CoHf2Te2 (C2/m, No. 12)
functional: r2SCAN+rVV10
formation energy: -0.35 eV per atom

In6Zr9N13 (P-3m1, No. 164)
functional: r2SCAN meta-GGA
formation energy: -1.32 eV per atom

Ti4NbC4N (I4/m, No. 87)
functional: r2SCAN meta-GGA
formation energy: -1.12 eV per atom

Y16AlSi11 (P-4, No. 81)
functional: r2SCAN meta-GGA
formation energy: -0.77 eV per atom

ordered In0.5Al0.5F3 (R-3, No. 148)
functional: r2SCAN+rVV10
formation energy: -3.37 eV per atom

CsLiO (P21/c)
functional: r2SCAN+rVV10
formation energy: -1.58 eV per atom

NH4Cd2F5 (Pnma)
functional: r2SCAN meta-GGA
formation energy: -1.69 eV per atom

ThNF (R-3m, No. 166)
functional: r2SCAN+rVV10
formation energy: -3.18 eV per atom

LuTe3 (P-1, No. 2)
functional: r2SCAN+rVV10
formation energy: -0.86 eV per atom

Ni6CdSnN2 (Fm-3m, No. 225)
functional: r2SCAN meta-GGA
formation energy: -0.09 eV per atom

K6Ir2O9 (Cmcm, No. 63)
functional: r2SCAN meta-GGA
formation energy: -1.34 eV per atom

Ti3Cu2Ga (Fd-3m, No. 227)
functional: r2SCAN meta-GGA
formation energy: -0.23 eV per atom